Computed values

[r2SCAN] YPt5Sn2 (Immm): V/N = 19.1 Å^3/atom
[r2SCAN] BaNiRhAs2 (I-4m2): V/N = 21.0 Å^3/atom
[r2SCAN+U] AgNi2O4 (R-3m): V/N = 10.8 Å^3/atom
[r2SCAN] SrNi5Sn2 (Immm): V/N = 16.7 Å^3/atom
[r2SCAN] Cd2RhF8 (C2/m): V/N = 13.0 Å^3/atom
[r2SCAN] Ti4CoNi (P4/mcc): V/N = 14.7 Å^3/atom
[r2SCAN] Sc6RhSe2 (P-62m): V/N = 20.0 Å^3/atom
[r2SCAN+rVV10] Cs6HCl3F2 (C2/m): V/N = 33.8 Å^3/atom